Bi$_3$Ca$_3$Pd$_2$ in Cmcm, no. 63
functional: r2SCAN
shear modulus: 25 GPa
Young's modulus: 66 GPa